Computed values

With r²SCAN+rVV10, we obtain for wurtzite MnO in P63mc a crystal density of 4.64 g cm⁻³, a decomposition energy (negative if stable) of 8 meV per atom and a cohesive energy per atom of 5.08 eV atom⁻¹. Experiment gives MnO (Fm-3m) a cohesive energy of 915.1 kJ/mol (298 K). Experiment gives MnO (cubic, Fm-3m) a density of 5.37 g/cm³ (298 K).

With r²SCAN+rVV10, we obtain for orthorhombic RbOH·4H2O in Amm2 a crystal density of 2.32 g cm⁻³, a decomposition energy (negative if stable) of 50 meV per atom and a cohesive energy per atom of 3.54 eV atom⁻¹.

Calculations on Cr2O(PO4) in C2/c with r²SCAN+U yield a crystal density of 4.11 g cm⁻³ and a decomposition energy (negative if stable) of 45 meV per atom.

With GGA-PBE, we obtain for hexagonal VMoN2 in P63/mmc a crystal density of 7.79 g cm⁻³, a decomposition energy (negative if stable) of -5 meV per atom, a cohesive energy per atom of 6.35 eV atom⁻¹ and a total density of states (TDOS) at E_F of 0.32 per eV per atom.

Calculations on monoclinic PtBrCl in Cm with r²SCAN+rVV10 yield a crystal density of 6.84 g cm⁻³ and a cohesive energy per atom of 3.34 eV atom⁻¹.

With GGA-PBE, we obtain for spinel HgCr2O4 a crystal density of 7.29 g cm⁻³, a decomposition energy (negative if stable) of 164 meV per atom and a cohesive energy per atom of 4.45 eV atom⁻¹. Experimentally, it has a density of 7540 kg/m³ (cubic F).

Calculations on tetragonal Cs2ZnFeO4 in I-4 with r²SCAN+rVV10 yield a crystal density of 5.36 g cm⁻³ and a cohesive energy per atom of 4.09 eV atom⁻¹.

With GGA-PBE, we obtain for Hg3TeCl4 in R3 a crystal density of 5.02 g cm⁻³ and a cohesive energy per atom of 1.65 eV atom⁻¹. When Hg3TeCl4 (orthorhombic) is measured, the density is 6.52 g/cm³.

Calculations on alpha-ZrNI with r²SCAN+rVV10 yield a crystal density of 5.30 g cm⁻³, a decomposition energy (negative if stable) of -130 meV per atom and a cohesive energy per atom of 5.74 eV atom⁻¹. When it is measured, the density is 5.31 g/cm³ (FeOCl type, X-ray density, X-ray powder diffraction).

With r²SCAN+rVV10, we obtain for tetragonal V4Se8SI4 in P4/nmm a crystal density of 4.61 g cm⁻³, a decomposition energy (negative if stable) of -16 meV per atom and a cohesive energy per atom of 3.62 eV atom⁻¹.

With r²SCAN, we obtain for orthorhombic YInF6 in Amm2 a crystal density of 5.80 g cm⁻³.

Calculations on hexagonal GdCuGe in P63/mmc with r²SCAN yield a crystal density of 8.30 g cm⁻³, a decomposition energy (negative if stable) of -63 meV per atom, a cohesive energy per atom of 4.65 eV atom⁻¹ and a total density of states (TDOS) at E_F of 0.22 per eV per atom.

Calculations on monoclinic Ag2BiTeI3 in Pm with r²SCAN+rVV10 yield a crystal density of 6.36 g cm⁻³, a decomposition energy (negative if stable) of 13 meV per atom and a cohesive energy per atom of 2.57 eV atom⁻¹.

Calculations on TiTaVO6 in P42nm with GGA-PBE yield a crystal density of 6.30 g cm⁻³, a decomposition energy (negative if stable) of 18 meV per atom, a cohesive energy per atom of 6.91 eV atom⁻¹ and a total density of states (TDOS) at E_F of 0.36 per eV per atom.

Calculations on trigonal KUCu2P2 in P-3m1 with GGA-PBE yield a crystal density of 6.29 g cm⁻³, a decomposition energy (negative if stable) of 36 meV per atom, a cohesive energy per atom of 4.03 eV atom⁻¹ and a total density of states (TDOS) at E_F of 0.50 per eV per atom.

With r²SCAN, we obtain for tetragonal PbTcO4 in I41/a a crystal density of 6.85 g cm⁻³, a cohesive energy per atom of 4.89 eV atom⁻¹ and a total density of states (TDOS) at E_F of 0.111 per eV per atom.

With r²SCAN, we obtain for hexagonal CaCuAs in P63/mmc a crystal density of 4.98 g cm⁻³, a decomposition energy (negative if stable) of -87 meV per atom and a cohesive energy per atom of 3.90 eV atom⁻¹.

With r²SCAN, we obtain for CuCrS2 in R3m a crystal density of 4.57 g cm⁻³, a decomposition energy (negative if stable) of 10 meV per atom and a cohesive energy per atom of 4.09 eV atom⁻¹.

Calculations on Nb2SnC MAX phase with r²SCAN+rVV10 yield a crystal density of 8.32 g cm⁻³, a decomposition energy (negative if stable) of -36 meV per atom, a cohesive energy per atom of 6.70 eV atom⁻¹ and a total density of states (TDOS) at E_F of 0.40 per eV per atom. Measurements on Nb2SnC (P63/mmc) find a density of 8.4 g/cm³.

Calculations on monoclinic MgNiO3 in C2/m with r²SCAN+U yield a crystal density of 4.53 g cm⁻³ and a decomposition energy (negative if stable) of 152 meV per atom.

With r²SCAN, we obtain for Mn2FeSi in F-43m a crystal density of 7.13 g cm⁻³, a cohesive energy per atom of 4.17 eV atom⁻¹ and a total density of states (TDOS) at E_F of 0.39 per eV per atom.

Calculations on hexagonal DyPt2Sn in P63/mmc with GGA-PBE yield a crystal density of 13.58 g cm⁻³, a decomposition energy (negative if stable) of -23 meV per atom and a total density of states (TDOS) at E_F of 0.48 per eV per atom.

Calculations on monoclinic Cs2P4O11 in C2 with r²SCAN yield a crystal density of 3.19 g cm⁻³ and a cohesive energy per atom of 5.04 eV atom⁻¹.

Calculations on orthorhombic LiAg3O2 in Ibam with r²SCAN+rVV10 yield a crystal density of 7.32 g cm⁻³, a decomposition energy (negative if stable) of -16 meV per atom and a cohesive energy per atom of 3.48 eV atom⁻¹. In the lab, LiAg3O2 (Ibam) shows a density of 7.04 g/cm³.